Simulation summary

With DD-RSH-CAM, we obtain for a silver atom occupying an aluminum lattice site (Ag_{Al}) in cubic Ga₃AlP₄ in P4̄3m, No. 215 (alloy with an ordered atomic arrangement) a shortest Ag–P separation, defect charge +1 of 2.48 Å, an Ag displacement from the ideal lattice site, charge state +1 of 0.01 Å, a shortest Ag–P separation, defect charge 0 of 2.42 Å, an Ag displacement from the ideal lattice site, charge state 0 of 0.09 Å, a shortest Ag–P separation, defect charge -1 of 2.44 Å and an Ag displacement from the ideal lattice site, charge state -1 of 0.02 Å.